According to r2SCAN+rVV10, Zn4Pd4La3 (Immm) has a shear modulus μ of 20 GPa and a Young's modulus of elasticity of 56 GPa.